Calculated properties

wurtzite GaN (space group P63mc), Al migration by the interstitial mechanism, path: the lowest for long-range travel within one plane, charge +1
functional: DFT-PBEsol
remark: a rival form or path lies close; not checked against measurements
minimum eigenvalue of ΔP$_{ij}$ = P$_{ij}$(saddle) − ⟨P$_{ij}$(ground state)⟩, averaged over orientations, P being the elastic dipole tensor (positive for expansion): -6.8 eV
ΔP$_{2}$ (ΔP$_{1}$ ≤ ΔP$_{2}$ ≤ ΔP$_{3}$), principal values of the saddle-point elastic dipole minus the orientation-averaged ground-state dipole, positive = expansive: 0.5 eV
largest principal value of the saddle-point elastic dipole tensor relative to the orientationally averaged ground-state dipole tensor (positive for lattice expansion): 8.2 eV

bixbyite indium(III) oxide (space group Ia-3), interstitial sodium (Na$_{i}$) diffusion, path: the lowest for long-range travel, charge +1
functional: DFT-PBEsol
remark: a rival form or path lies close; not checked against measurements
minimum eigenvalue of ΔP$_{ij}$ = P$_{ij}$(saddle) − ⟨P$_{ij}$(ground state)⟩, averaged over orientations, P being the elastic dipole tensor (positive for expansion): -2.0 eV
ΔP$_{2}$ (ΔP$_{1}$ ≤ ΔP$_{2}$ ≤ ΔP$_{3}$), principal values of the saddle-point elastic dipole minus the orientation-averaged ground-state dipole, positive = expansive: 7.5 eV
largest principal value of the saddle-point elastic dipole tensor relative to the orientationally averaged ground-state dipole tensor (positive for lattice expansion): 10.9 eV

AlN (aluminum nitride), interstitial hydrogen (H$_{i}$) diffusion, path: the lowest for long-range travel within one plane, charge +1
functional: DFT-PBEsol
remark: a rival form or path lies close; not checked against measurements
minimum eigenvalue of ΔP$_{ij}$ = P$_{ij}$(saddle) − ⟨P$_{ij}$(ground state)⟩, averaged over orientations, P being the elastic dipole tensor (positive for expansion): -11.1 eV
ΔP$_{2}$ (ΔP$_{1}$ ≤ ΔP$_{2}$ ≤ ΔP$_{3}$), principal values of the saddle-point elastic dipole minus the orientation-averaged ground-state dipole, positive = expansive: -2.4 eV
largest principal value of the saddle-point elastic dipole tensor relative to the orientationally averaged ground-state dipole tensor (positive for lattice expansion): -1.4 eV

hexagonal lanthana (space group P-3m1), diffusion of oxygen-site fluorine via oxygen vacancies, path: the lowest for long-range travel within one plane, charge +3
functional: hybrid DFT (HSE06)
remark: the pair may not be bound; a rival form or path lies close; not checked against measurements
minimum eigenvalue of ΔP$_{ij}$ = P$_{ij}$(saddle) − ⟨P$_{ij}$(ground state)⟩, averaged over orientations, P being the elastic dipole tensor (positive for expansion): 0.4 eV
ΔP$_{2}$ (ΔP$_{1}$ ≤ ΔP$_{2}$ ≤ ΔP$_{3}$), principal values of the saddle-point elastic dipole minus the orientation-averaged ground-state dipole, positive = expansive: 3.9 eV
largest principal value of the saddle-point elastic dipole tensor relative to the orientationally averaged ground-state dipole tensor (positive for lattice expansion): 5.2 eV

C54 titanium disilicide (space group Fddd), interstitial carbon (C$_{i}$) diffusion, path: the lowest for long-range travel along one line
functional: RPBE
remark: a rival form or path lies close; not checked against measurements
minimum eigenvalue of ΔP$_{ij}$ = P$_{ij}$(saddle) − ⟨P$_{ij}$(ground state)⟩, averaged over orientations, P being the elastic dipole tensor (positive for expansion): -10.8 eV
ΔP$_{2}$ (ΔP$_{1}$ ≤ ΔP$_{2}$ ≤ ΔP$_{3}$), principal values of the saddle-point elastic dipole minus the orientation-averaged ground-state dipole, positive = expansive: 4.6 eV
largest principal value of the saddle-point elastic dipole tensor relative to the orientationally averaged ground-state dipole tensor (positive for lattice expansion): 16.3 eV

argutite (germania), interstitial nitrogen (N$_{i}$) diffusion, path: the lowest for long-range travel, charge -1
functional: DFT-PBEsol
remark: not checked against measurements
minimum eigenvalue of ΔP$_{ij}$ = P$_{ij}$(saddle) − ⟨P$_{ij}$(ground state)⟩, averaged over orientations, P being the elastic dipole tensor (positive for expansion): -9.8 eV
ΔP$_{2}$ (ΔP$_{1}$ ≤ ΔP$_{2}$ ≤ ΔP$_{3}$), principal values of the saddle-point elastic dipole minus the orientation-averaged ground-state dipole, positive = expansive: -5.8 eV
largest principal value of the saddle-point elastic dipole tensor relative to the orientationally averaged ground-state dipole tensor (positive for lattice expansion): 10.1 eV

Ge (germanium), interstitial zirconium (Zr$_{i}$) diffusion, path: the lowest for long-range travel, charge +2
functional: hybrid DFT (HSE06)
remark: the same calculation in r2SCAN missed its lab check
minimum eigenvalue of ΔP$_{ij}$ = P$_{ij}$(saddle) − ⟨P$_{ij}$(ground state)⟩, averaged over orientations, P being the elastic dipole tensor (positive for expansion): 3.1 eV
ΔP$_{2}$ (ΔP$_{1}$ ≤ ΔP$_{2}$ ≤ ΔP$_{3}$), principal values of the saddle-point elastic dipole minus the orientation-averaged ground-state dipole, positive = expansive: 7.0 eV
largest principal value of the saddle-point elastic dipole tensor relative to the orientationally averaged ground-state dipole tensor (positive for lattice expansion): 7.0 eV

β-silicon carbide, interstitial copper (Cu$_{i}$) diffusion, path: the lowest for long-range travel, charge +1
functional: DFT-PBEsol
remark: not checked against measurements
minimum eigenvalue of ΔP$_{ij}$ = P$_{ij}$(saddle) − ⟨P$_{ij}$(ground state)⟩, averaged over orientations, P being the elastic dipole tensor (positive for expansion): -4.2 eV
ΔP$_{2}$ (ΔP$_{1}$ ≤ ΔP$_{2}$ ≤ ΔP$_{3}$), principal values of the saddle-point elastic dipole minus the orientation-averaged ground-state dipole, positive = expansive: 5.7 eV
largest principal value of the saddle-point elastic dipole tensor relative to the orientationally averaged ground-state dipole tensor (positive for lattice expansion): 5.7 eV

ferroelectric orthorhombic hafnia, interstitial silicon (Si$_{i}$) diffusion, path: the lowest for long-range travel along one line, charge +4
functional: DFT-PBEsol
remark: a rival form or path lies close; not checked against measurements
minimum eigenvalue of ΔP$_{ij}$ = P$_{ij}$(saddle) − ⟨P$_{ij}$(ground state)⟩, averaged over orientations, P being the elastic dipole tensor (positive for expansion): -16.5 eV
ΔP$_{2}$ (ΔP$_{1}$ ≤ ΔP$_{2}$ ≤ ΔP$_{3}$), principal values of the saddle-point elastic dipole minus the orientation-averaged ground-state dipole, positive = expansive: -3.7 eV
largest principal value of the saddle-point elastic dipole tensor relative to the orientationally averaged ground-state dipole tensor (positive for lattice expansion): 11.2 eV

Rh (rhodium metal), diffusion of rhodium-site rhenium via rhodium vacancies, path: the lowest for long-range travel
functional: DFT-PBEsol
remark: a rival form or path lies close; this method missed its lab check
minimum eigenvalue of ΔP$_{ij}$ = P$_{ij}$(saddle) − ⟨P$_{ij}$(ground state)⟩, averaged over orientations, P being the elastic dipole tensor (positive for expansion): -0.9 eV
ΔP$_{2}$ (ΔP$_{1}$ ≤ ΔP$_{2}$ ≤ ΔP$_{3}$), principal values of the saddle-point elastic dipole minus the orientation-averaged ground-state dipole, positive = expansive: 2.1 eV
largest principal value of the saddle-point elastic dipole tensor relative to the orientationally averaged ground-state dipole tensor (positive for lattice expansion): 12.8 eV

monoclinic zirconium dioxide (space group P2$_{1}$/c), diffusion of zirconium-site titanium via zirconium vacancies, path: the lowest for long-range travel along one line, charge -4
functional: hybrid DFT (HSE06)
remark: a rival form or path lies close; not checked against measurements
minimum eigenvalue of ΔP$_{ij}$ = P$_{ij}$(saddle) − ⟨P$_{ij}$(ground state)⟩, averaged over orientations, P being the elastic dipole tensor (positive for expansion): -4.4 eV
ΔP$_{2}$ (ΔP$_{1}$ ≤ ΔP$_{2}$ ≤ ΔP$_{3}$), principal values of the saddle-point elastic dipole minus the orientation-averaged ground-state dipole, positive = expansive: 5.4 eV
largest principal value of the saddle-point elastic dipole tensor relative to the orientationally averaged ground-state dipole tensor (positive for lattice expansion): 11.2 eV

alpha-aluminum oxide, interstitial chlorine (Cl$_{i}$) diffusion, path: the lowest for long-range travel, charge +1
functional: DFT-PBEsol
remark: a rival form or path lies close; not checked against measurements
minimum eigenvalue of ΔP$_{ij}$ = P$_{ij}$(saddle) − ⟨P$_{ij}$(ground state)⟩, averaged over orientations, P being the elastic dipole tensor (positive for expansion): -15.6 eV
ΔP$_{2}$ (ΔP$_{1}$ ≤ ΔP$_{2}$ ≤ ΔP$_{3}$), principal values of the saddle-point elastic dipole minus the orientation-averaged ground-state dipole, positive = expansive: -2.6 eV
largest principal value of the saddle-point elastic dipole tensor relative to the orientationally averaged ground-state dipole tensor (positive for lattice expansion): 11.3 eV

W (tungsten), diffusion of tungsten-site aluminum via tungsten vacancies, path: the lowest for long-range travel
functional: DFT-PBEsol
remark: this method missed its lab check
minimum eigenvalue of ΔP$_{ij}$ = P$_{ij}$(saddle) − ⟨P$_{ij}$(ground state)⟩, averaged over orientations, P being the elastic dipole tensor (positive for expansion): -4.4 eV
ΔP$_{2}$ (ΔP$_{1}$ ≤ ΔP$_{2}$ ≤ ΔP$_{3}$), principal values of the saddle-point elastic dipole minus the orientation-averaged ground-state dipole, positive = expansive: 3.4 eV
largest principal value of the saddle-point elastic dipole tensor relative to the orientationally averaged ground-state dipole tensor (positive for lattice expansion): 5.4 eV

MgO (space group Fm-3m), Ga migration by the interstitial mechanism, path: the lowest for long-range travel, charge +1
functional: DFT-PBEsol
remark: a rival form or path lies close; not checked against measurements
minimum eigenvalue of ΔP$_{ij}$ = P$_{ij}$(saddle) − ⟨P$_{ij}$(ground state)⟩, averaged over orientations, P being the elastic dipole tensor (positive for expansion): -7.9 eV
ΔP$_{2}$ (ΔP$_{1}$ ≤ ΔP$_{2}$ ≤ ΔP$_{3}$), principal values of the saddle-point elastic dipole minus the orientation-averaged ground-state dipole, positive = expansive: 3.1 eV
largest principal value of the saddle-point elastic dipole tensor relative to the orientationally averaged ground-state dipole tensor (positive for lattice expansion): 13.1 eV

anatase titania, interstitial nitrogen (N$_{i}$) diffusion, path: the lowest for long-range travel, charge +3
functional: DFT-PBEsol
remark: not checked against measurements
minimum eigenvalue of ΔP$_{ij}$ = P$_{ij}$(saddle) − ⟨P$_{ij}$(ground state)⟩, averaged over orientations, P being the elastic dipole tensor (positive for expansion): -5.8 eV
ΔP$_{2}$ (ΔP$_{1}$ ≤ ΔP$_{2}$ ≤ ΔP$_{3}$), principal values of the saddle-point elastic dipole minus the orientation-averaged ground-state dipole, positive = expansive: -0.1 eV
largest principal value of the saddle-point elastic dipole tensor relative to the orientationally averaged ground-state dipole tensor (positive for lattice expansion): 4.8 eV

c-boron arsenide, interstitial sodium (Na$_{i}$) diffusion, path: the lowest for long-range travel, charge +1
functional: hybrid DFT (HSE06)
remark: not checked against measurements
minimum eigenvalue of ΔP$_{ij}$ = P$_{ij}$(saddle) − ⟨P$_{ij}$(ground state)⟩, averaged over orientations, P being the elastic dipole tensor (positive for expansion): -9.3 eV
ΔP$_{2}$ (ΔP$_{1}$ ≤ ΔP$_{2}$ ≤ ΔP$_{3}$), principal values of the saddle-point elastic dipole minus the orientation-averaged ground-state dipole, positive = expansive: 9.0 eV
largest principal value of the saddle-point elastic dipole tensor relative to the orientationally averaged ground-state dipole tensor (positive for lattice expansion): 9.0 eV